* tungsten (Im-3m), interstitial Ar diffusion: PBEsol on rescaled r²SCAN geometries (remark: not checked against measurements; the small cell strains the interstitial, raising its energy; the small cell strains the saddle, raising its energy) classical energy barrier to three-dimensional migration (no ZPE) 0.27 eV, ZPE-corrected 3D migration barrier (ZPE from r2SCAN) 0.26 eV